We ran PBEsol + harmonic transition-state theory on rescaled r²SCAN geometries and vibrations on interstitial oxygen (O_i) diffusion in AlRh (Pm-3m) (P_O2 = 1 bar, hypothetical dilute solution with compound formation suppressed) (remark: not checked against measurements) and found that its base-10 logarithm of the permeability in atoms per meter per second at 100 °C is 10.9, its base-10 logarithm of the permeability in atoms per meter per second at 400 °C is 14.1 and its base-10 logarithm of the permeability in atoms per meter per second at 800 °C is 15.7.
We ran LAK on r²SCAN geometries on SiC (polytype 4H, P63mc) with 7.6×10²⁰ cm⁻³ of Te impurities at 1.56% occupancy of the Si sublattice (charge-neutral periodic doping, hexagonal site bonded to 4 carbon atoms, cell fixed to the undoped r2SCAN lattice, dopant site symmetry 3m, no spin-orbit interaction) (remark: not checked against measurements; another form is close in energy, and other methods may prefer it; other states lie between the host-like edges) and found that its energy separation of filled and empty bands in the doped crystal at the calculated k-points is 0.889 eV.
When the reaction TiI4* + SiH3* → TiI3* + SiH3I* on Si/Ti-terminated C54-TiSi2(131) (axes a < b < c) is calculated with harmonic transition-state theory on rev-vdW-DF2 (remark: this method missed its lab check on barriers; the saddle has no imaginary mode on a rigid slab), the base-10 logarithm of the per-site forward rate constant in s⁻¹ at 200 °C and unit coverages is -1.1, the base-10 logarithm of the per-site forward rate constant in s⁻¹ at 300 °C and unit coverages is 1.3, the base-10 logarithm of the per-site forward rate constant in s⁻¹ at 400 °C and unit coverages is 3.1 and the lg(k_rev/s⁻¹) at 300 °C, site-normalised, unit coverages is 5.5.
We ran r²SCAN+rVV10 on the reaction [C4H9S]* + Hf(OtBu)4 → OtBu* + [C4H9S]Hf(OtBu)3* (Hf(OtBu)4 = tetrakis(tert-butoxo)hafnium) at a full inhibitor layer of butanethiol (bound by BuSH → C4H9S* + ½ H2; 6.1 per nm²) on pristine Cu(111) (1.48 nm² supercell) (remark: a surface atom is drawn up, over an unknown barrier; an inhibitor lifts off the surface, over an unknown barrier; an unconfirmed saddle) and found that its dTS(Hf–S), reacting atoms is 2.65 Å, its dTS(Hf–O), reacting atoms is 3.00 Å and its dTS(O–Cu), reacting atoms is 1.80 Å.
When the reaction Hf(NO3)4 → HfN4O12* (with its ring open) at a full inhibitor layer of acetic acid (bound by AcOH → C2H3O2* + ½ H2; 7.6 per nm²), less one molecule per cell, on bare Ru(0001) (1.57 nm² cell, gas at 10 Pa) is calculated with transition-state theory on rev-vdW-DF2//r²SCAN+rVV10 (remark: not checked against measurements; from a constrained structure, not a true saddle; the adsorbed precursor is ionized, so this holds only at about one per cell; the top may be a constrained point on the way into the layer; with estimated vibrations), the log10 of the site-normalized net reaction rate in s⁻¹ at 150 °C, with competing channels neglected is -1.5, the log10 of the site-normalized net reaction rate in s⁻¹ at 250 °C, with competing channels neglected is -1.5 and the log10 of the site-normalized net reaction rate in s⁻¹ at 350 °C, with competing channels neglected is -1.6.
When zinc blende ZnO with Be on 8.33% of the cation sites (stress-free, one quasi-random Zn44Be4O48 cell) is calculated with LDA (remark: not checked against measurements), the energy above the wurtzite phase is 11.3 meV per formula unit.
When the gas-phase reaction Al(N(CH3)2)2(MeCp) → Al(cyclo[C(CH2)CHCHCHCH])(N(CH3)2) + HN(CH3)2 is calculated with RPBE//PBE0-D3(BJ) (remark: not checked against measurements), the ΔrH(298 K) is 152.6 kJ mol⁻¹.
We ran HSE06 on r²SCAN geometries on an O atom (bonded to 2 Ga and 1 Zn at 1.81 to 1.97 Å) in a-InGaZnO4 model prepared by cooling at 270 K/ps (undefected host, quenched structure no. 8) (remark: such values missed their lab check; a learned potential made the glass) and found that its ¹⁷O quadrupolar coupling constant C_Q is 5.21 MHz.
We ran optB86b-vdW on a 5-layer stack of BN in Ab Bc Ab Ca Ac stacking (bottom-up stacking notation, uppercase anions) (remark: not checked against measurements) and found that its change in average atomic-site electrostatic potential from layer 1 to layer 2 (numbered from the bottom up) is 156.9 mV, its change in average atomic-site electrostatic potential from layer 2 to layer 3 (numbered from the bottom up) is -138.7 mV, its change in average atomic-site electrostatic potential from layer 3 to layer 4 (numbered from the bottom up) is -143.8 mV and its change in average atomic-site electrostatic potential from layer 4 to layer 5 (numbered from the bottom up) is -26.0 mV.
When O_i in alpha-quartz O2Si (P3221) (charge 0, atom: Si with 4 O at 1.61 to 1.62 Å, 4.3 Å from the defect) is calculated with PBEsol ΔSCF on r²SCAN geometries (remark: such values missed their lab check; the frozen core may make Si's shifts 10 to 20% too large), the Si 2p core-level shift (CLS) referenced to the ideal bulk crystal is 0.09 eV.
When Al_Si at a 30° Si-core Shockley partial on the (0001) basal plane of CSi (P63mc) (4H polytype, Burgers vector 1/3⟨1-100⟩, line along ⟨11-20⟩, glide plane (0001), core structure: glide set, with its core atoms paired along the line, one defect per 12.3 Å of line) is calculated with HSE06 on r²SCAN geometries (remark: not checked against measurements), the most stable charge state at the dislocation core with the Fermi level at mid-gap is -1 e, the lowest-formation-energy charge state in the bulk crystal, EF at midgap is -1 e and the charge transition level ε(+1/-1) at the dislocation core, relative to the bulk VBM is 1.35 eV.
When an adlayer of CO on Si-terminated TiSi(210) (axes b < c < a) (0.97 nm² cell) is calculated with rev-vdW-DF2, the Φ at 10.3 adsorbates per nm² is 6.02 eV, the average net Bader charge on each adsorbate at 10.3 nm^-2 is -0.33 e, the Φ at 13.3 adsorbates per nm² is 6.21 eV and the average net Bader charge on each adsorbate at 13.3 nm^-2 is -0.37 e.
When the gas-phase reaction Ru(C2H5)Cp(CO) + Si(OH)3(Si(OH)3) → Ru(Si(OH)3)2(C2H5)Cp(CO) (second reactant: a molecular model of an oxygen vacancy, which is an Si-Si bond; surface modeled: silica) is calculated with transition-state theory with Eckart tunneling on ωB97M-V//ωB97X-D3(BJ) (remark: not checked against measurements), the log10 of the high-pressure-limit rate constant (cm³ molecule⁻¹ s⁻¹) at 100 °C is -26.9, the log10 of the high-pressure-limit rate constant (cm³ molecule⁻¹ s⁻¹) at 200 °C is -24.9, the log10 of the high-pressure-limit rate constant (cm³ molecule⁻¹ s⁻¹) at 300 °C is -23.5 and the log10 of the high-pressure-limit rate constant (cm³ molecule⁻¹ s⁻¹) at 400 °C is -22.6.
When N on O's site with added H (charge 0; 2.4 Å into the amorphous In3GaZn2O8 from the interface; nearest its centre are H at 0.5 Å, N at 0.5 Å and Zn at 2.1 Å) in a stack of amorphous In3GaZn2O8 capped with amorphous HfO2 is calculated with PBEsol on HSE06 geometries (remark: atoms' shifts narrowly missed their lab check; one small model of the interface; a lower structure may be missing), the defect-induced initial-state Zn 2p core-level shift for one atom 3.7 Å from the defect center is 0.12 eV, the defect-induced initial-state Ga 2p core-level shift for one atom 4.0 Å from the defect center is 0.01 eV and the defect-induced initial-state O 1s core-level shift for one atom 4.0 Å from the defect center is 0.01 eV.
When Lu-doped wurtzite Al0.75Sc0.25N with Lu on 2.08% of cation sites (σ = 0, single SQS configuration, Al35Sc12LuN48) is calculated with r²SCAN+rVV10, the crystallographic density is 3.559 g cm⁻³, the effective polar phonon frequency perpendicular to the c axis is 622 cm-1 and the effective polar phonon frequency parallel to c is 513 cm-1.
We ran transition-state theory on r²SCAN-D4//PBE0-D3(BJ) on the gas-phase reaction Rh(C5Me5)(cod) + NH3 → Rh(NH2)(cod) + C5Me5H (cod: 1,5-cyclooctadiene) (remark: not checked against measurements; the saddle lies below the separated products; the barrier from the reactants' complex may be much higher) and found that its log10 of the pseudo-first-order rate constant in s⁻¹ at 100 Pa of co-reactant and 200 °C is -15.9, its log10 of the pseudo-first-order rate constant in s⁻¹ at 100 Pa of co-reactant and 300 °C is -12.9 and its log10 of the pseudo-first-order rate constant in s⁻¹ at 100 Pa of co-reactant and 400 °C is -10.7.
We ran r²SCAN on carbon at the coherent interface between Ir(111) and Ru(0001) (preferred site, one solute per 0.77 nm², interface cell of 1:1 surface cells, relative rotation 0°, strain applied to Ru 0.5% and 0.5%) (remark: an idealized interface, with no sites tried inside the Ru) and found that its closest C-Ir separation at the solute atom is 1.99 Å, its closest C-Ru separation at the solute atom is 2.04 Å, its Bader charge of solute C is -0.77 e and its Voronoi polyhedral volume of the C solute atom is 8.2 Å3.
We ran r²SCAN on Sb_Ta in B1 CTa (remark: not checked against measurements) and found that its isotropic elastic dipole (positive for lattice expansion) is 11.0 eV.
We ran ωB97M-V//ωB97X-D3(BJ) on the gas-phase dissociative ionization e⁻ + AlMe2(OCH2CF3) → AlMe(OCH2CF3)⁺ (rearranged) + CH3 + 2 e⁻ (remark: not checked against measurements) and found that its Eth (thermochemical, 0 K) is 9.59 eV.
When the aqueous cleavage of the Si-O bond of Si-OH at a corner of the cage Si4O6, whose other corners bear H (a cluster model of SiO2) by H3PO4 (3 additional explicit water molecules, 1 M etchant, associative mechanism) is calculated with ωB97M-V/SMD//B3LYP-D4 (remark: this method missed its lab check), the Gibbs free energy of association of the separated reactants into the reactant complex at 25 °C is 17.4 kJ mol⁻¹, the ΔG for forming the first intermediate, an adduct, from the separate reactants at 25 °C is 38.4 kJ mol⁻¹, the G_rel of the 2nd TS (H transfer, 25 °C, reference: reactants at infinite separation) is 45.3 kJ mol⁻¹, the Gibbs free energy of the second intermediate (adduct) relative to the separated reactants at 25 °C is 43.7 kJ mol⁻¹, the Gibbs energy ΔG of the Si–O bond-breaking transition state TS3 at 25 °C referenced to infinitely separated reactants is 52.6 kJ mol⁻¹ and the relative free energy of the product complex (PC) at 25 °C, with the sum of the isolated reactants set to zero is 41.8 kJ mol⁻¹.
We ran r²SCAN with HSE06 band edges + a polaron self-interaction correction on Ca on Ta's site in B-Ta2O5 (C2/c) (remark: a charge may not be stable) and found that its no-phonon line energy for electron trapping by the defect in charge state -2 is 3.31 eV, its relaxation energy for electron capture in charge state -2 is 1.54 eV, its average vibrational quantum for electron capture by a centre of charge -2 is 59 meV, its lower bound on the Huang–Rhys factor S for electron capture in charge state -2 is 26.3, its classical nonradiative multiphonon (NMP) barrier for electron capture in charge state -2 is 0.51 eV and its emission bandwidth at 300 K for electron capture by a center of charge -2 is 0.79 eV.
We ran r²SCAN on an ordered alloy with Ge on 1 of 8 Ga sites in GaAs (F-43m) (neutral Ga7GeAs8 cell of symmetry F-43m, in tension along [111], other stresses relaxed) (remark: on a coarse k-mesh that may miss the band edges) and found that its bandgap between the highest occupied and lowest unoccupied states at the maximum of the r2SCAN stress–strain curve (zero if the guest species contributes free carriers) is 0.00 eV.
We ran RPBE on r²SCAN+rVV10 geometries on a shorted capacitor of polar (Pca21) Hf0.5Zr0.5O2 (001) between Ir(110) electrodes (8 cation planes thick, ordered alloy, fcc Ir strained to fit the film, abrupt single-domain model, polarization counted from cubic fluorite, polarized from bottom to top, with one O vacancy in the outermost layer at the bottom interface, one per 79 Å², neutral cell) (remark: not checked against measurements) and found that its formation energy of a vacancy with respect to O2 at 0 K, without correction is 2.61 eV.
We ran dielectric-dependent range-separated hybrid r²SCAN on free-standing 2H-WS2 monolayer containing Hf_W beside V_S (remark: depends on the cell's size; such values missed their lab check) and found that its (0/1+) donor level above the valence band is 0.17 eV, its (0/1+) donor level below the conduction band is 2.76 eV and its ε(+1/0) vs. vacuum is -6.26 eV.